Calculated properties

A (110)-oriented surface of ThNiSi [I4<sub>1</sub>md] (4.3 Å thick film) was studied in r²SCAN+rVV10, where its electron affinity χ equals 3.23 eV. Within HSE06, the (010) surface of CuBSSe [Cc] (14.4 Å film) is found to have an electron affinity χ of 3.60 eV. Within r2SCAN, a (010)-oriented surface of Cd<sub>2</sub>ZnWO<sub>6</sub> [P2<sub>1</sub>/c] (8.2 Å thick film) is found to have an electron affinity χ of 3.95 eV. Within HSEsol, a (010)-oriented surface of TiSi<sub>3</sub>C<sub>4</sub> [Cm] (6.3 Å thick film) is found to have an electron affinity χ of 3.43 eV. A (010)-oriented surface of ordered In<sub>0.6</sub>Al<sub>0.4</sub>P<sub>0.6</sub>Sb<sub>0.4</sub> [Cm] (6.3 Å thick film) was studied in HSEsol, where its electron affinity χ equals 4.63 eV. Within HISS, a (001)-oriented surface of NiSeS [P2<sub>1</sub>3] (11.3 Å thick film) (remark: doubtful) is found to have an electron affinity χ of 4.85 eV. A (010)-oriented surface of dithallium tritelluride [C2/c] (9.7 Å thick film) was studied in SG4, where its electron affinity χ equals 3.73 eV. A (100)-oriented surface of cadmium selenide [P4<sub>2</sub>/mnm] (11.1 Å thick film) was studied in PBEsol, where its electron affinity χ equals 4.55 eV. In experiments on CdSe (hexagonal, P63mc), the electron affinity is 4.95 eV. A sheet of ordered Sb<sub>2</sub>S<sub>1.5</sub>Te<sub>1.5</sub> [P2/m] (3 ML) was studied in vdW-DF-cx (remark: doubtful: the cells may differ in a second way, such as a distortion that only some of them made, so their differences needn't come from the stated change), where its electron affinity χ equals 4.97 eV. Within PBEsol, a sheet of HgTeCl is found to have an electron affinity χ of 4.07 eV. A (010)-oriented surface of CaCuBi [Pnma] (11.5 Å thick film) was studied in HISS, where its electron affinity χ equals 3.40 eV. Within PBEsol, the (11-20) surface of Hf2PtNiSi2 [R3m] (10.4 Å film) is found to have an electron affinity χ of 4.07 eV. Within HSE06, a (001)-oriented surface of ordered In<sub>0.5</sub>GaAl<sub>0.5</sub>Se<sub>3</sub> [C2/c] (13.0 Å thick film) is found to have an electron affinity χ of 4.69 eV. Within BEEF-vdW, the (11-20) surface of Al4P2AsSb [P3m1] (8.0 Å film) is found to have an electron affinity χ of 4.00 eV. A (100)-oriented surface of Rb<sub>2</sub>MgCl<sub>2</sub>I<sub>2</sub> [I4/mmm] (7.6 Å thick film) was studied in r²SCAN+rVV10, where its electron affinity χ equals 1.67 eV. Within PBEsol, a (010)-oriented surface of Cs<sub>4</sub>IrO<sub>4</sub> [C2/m] (13.3 Å thick film) is found to have an electron affinity χ of 2.71 eV. Within PBEsol+D3(BJ), the (101) surface of AuAlS2 [P42/m] (16.7 Å film) is found to have an electron affinity χ of 3.75 eV. Within HSE06, a (10-11)-oriented surface of calcium nitride [P-3m1] (8.9 Å thick film) is found to have an electron affinity χ of 1.30 eV. The (100) surface of CdHg2S3 [Cmc21] (18.6 Å film) was studied in rSCAN, where its electron affinity χ equals 4.36 eV. Within PBEsol, a (10-10)-oriented surface of GaAl<sub>2</sub>N<sub>3</sub> [P31m] (14.1 Å thick film) is found to have an electron affinity χ of 3.23 eV. Within HSE06, a (110)-oriented surface of LiHTe [Pmc2<sub>1</sub>] (3.7 Å thick film) is found to have an electron affinity χ of 1.87 eV. The (11-20) surface of Sn5STe4 [R-3m] (6.6 Å film) was studied in LDA, where its electron affinity χ equals 4.39 eV. A sheet of Ti<sub>2</sub>TeSe<sub>6</sub> [C2/m] (2 ML) was studied in HSE06+D3(BJ), where its electron affinity χ equals 4.95 eV. Within r²SCAN+SOC, a (0001)-oriented surface of yttrium fluoride [P-3c1] (3.5 Å thick film) is found to have an electron affinity χ of 1.76 eV. The (100) surface of KNa2P [Pmmn] (19.6 Å film) was studied in TASK, where its electron affinity χ equals 1.09 eV. A sheet of ordered Hf<sub>0.6</sub>Zr<sub>0.4</sub>S<sub>1.8</sub>Te<sub>0.2</sub> [Cm] (2 ML) was studied in HSE06+D3 (remark: doubtful), where its electron affinity χ equals 4.93 eV. The (100) surface of Rb2SrSn2Se4 [C2/m] (7.9 Å film) was studied in LDA, where its electron affinity χ equals 3.49 eV. A (110)-oriented surface of SrCaMgAsSb [Cmc2<sub>1</sub>] (8.7 Å thick film) was studied in PBEsol+D3, where its electron affinity χ equals 2.35 eV. Within r2SCAN, a (010)-oriented surface of ordered Cd<sub>0.2</sub>Zn<sub>0.8</sub>S [Imm2] (9.6 Å thick film) is found to have an electron affinity χ of 3.62 eV. A (100)-oriented surface of BaMgS<sub>2</sub> [Pnma] (3.6 Å thick film) was studied in EV93, where its electron affinity χ equals 2.28 eV. A (001)-oriented surface of lanthanum orthoantimonate [C2/c] (10.2 Å thick film) was studied in optB88-vdW, where its electron affinity χ equals 3.63 eV. Within HSE06, a (100)-oriented surface of ordered ZnSn<sub>0.5</sub>Si<sub>0.5</sub>As<sub>2</sub> [I-42m] (11.4 Å thick film) is found to have an electron affinity χ of 4.53 eV.